{"formula": "La2Cu2Cd", "sg": "Cmmm", "case": "(100) surface, 8.7 Å film", "xc": "PBE", "mean distance to the closest neighbouring atom [Å]": 2.791, "separation of the film's two opposite outermost atomic planes [Å]": 6.319, "shortest nearest-neighbor distance [Å]": 2.527}
{"formula": "Ti3V2Si3", "sg": "P63/mcm", "case": "molybdenum substituting for vanadium (Mo_V), on 1 of 8 sublattice sites", "xc": "PET-OMat-S (machine-learned potential)", "substitution energy E_sub [eV]": 0.3}
{"formula": "ordered CdS0.5Te0.5", "sg": "P3m1", "xc": "PBEsol", "remark": "doubtful: the gap is so narrow that the bands may be crossed or inverted", "calculated minimum vertical band gap [eV]": 0.020}
{"formula": "InGaAlP3(010) slab", "sg": "Imm2", "case": "6.0-Å-thick slab", "xc": "PET-MAD-S 1.6 (machine-learned potential)", "γ_surf [J/m²]": 0.9}